Simulation summary

At the DFT (r2SCAN) level, Hf4N5 (space group I4/m) shows a mass per unit volume of 11.62 g/cm³, an avg. NN distance rNN of 2.164 angstrom, a cell parameter a of 7.133 angstrom, a unit-cell edge length c of 4.401 angstrom and an average distance from N to its 4 nearest neighbors of 2.193 angstrom.
At the DSH level, H_O in dinickel orthosilicate (space group Fd-3m) (12.5% H doping) (remark: doubtful) shows a calculated max. energy gap near EF of 2.194 eV.
At the hybrid DFT (HSE06) level, the (10-10) surface of NiP2W (space group P63/mmc) (5.7 Å thick layer) shows a workfunction of 5.05 eV.
At the DFT-PBEsol level, the (110) surface of NbZn5Zr4 (space group P4/mmm) (9.5 Å thick layer) shows a near-Fermi-level density of states (DOS, window half-width ≈ 0.2 eV) of 0.866 states/eV per atom.
According to hybrid DFT (HSE06), AsMo4P7 (space group P1) (remark: doubtful: it includes the strain energy of another functional's geometry) has a mixing energy relative to MoP2 and MoAs2 in the Cmc21 structure of -0.351 meV per atom.
According to DFT (r2SCAN), the (100) surface of K2LaReN4 (space group I-4) (6.1 Å film) has an avg. NN distance rNN of 2.124 angstrom, a distance between the top and bottom atomic planes of the slab of 6.028 angstrom and a separation of the closest pair of atoms of 1.803 angstrom.
At the DFT-PBEsol level, the (11-20) surface of Cl6InLi2Rb (space group R-3) (6.4 Å thick layer) shows a γ_surf of 0.18 J/m^2.
According to DFT (r2SCAN), Ag_Pt (next to 4 Au and 8 Pt) in AuInPt6 (space group P4/mmm) (1 out of 24) has a substitution energy E_sub of 0.13 eV.
According to DFT (r2SCAN), v_Cu⁰ in Cu2Pt9Ta (space group P4/mmm) (relative to the pure elements, supercell of 24 atoms) has a formation energy E_f of 1.02 eV.
According to hybrid DFT (HSE06), the (100) surface of MoPt2 (space group Immm) (9.6 Å thick layer) (remark: doubtful: it includes the strain energy of another functional's geometry) has a γ_surf of 2.48 J/m^2.
According to DFT-PBEsol, Ta4VGe3 (space group C2/c) has a near-Fermi-level density of states (DOS, window half-width ≈ 0.4 eV) of 0.557 states/eV per atom.
At the CAM-B3LYP level, Pt_Ti (site 1 of 2) in barium metatitanate (space group C2221) (1 out of 6) shows a calculated max. energy gap near EF of 6.456 eV and a calculated gap between the highest occupied and lowest unoccupied levels of 6.456 eV. Measurements on BaTiO3 (P4mm) find a band gap of 3.2 eV (undoped).
At the DFT (r2SCAN) level, Cs2AgPbCl6 (space group Fm-3m) shows an atomic volume of 30.8 Å³/atom.
According to hybrid DFT (HSE06), the (010) surface of RhNbO4 (space group P2/c) (5.7 Å film) has a calculated minimum direct band gap of 2.852 eV.
At the hybrid DFT (HSE06) level, v_Ti⁰ (site 1 of 3) in Ga6HfTi5 (space group Immm) (relative to the pure elements, supercell of 36 atoms) (remark: doubtful: it includes the strain energy of another functional's geometry) shows a formation energy E_f of 2.00 eV.
At the rVV10 level, a freestanding sheet of BiIn3Sb2Te9 (space group Cm) (layer count 2) (remark: doubtful) shows an EA of 5.14 eV.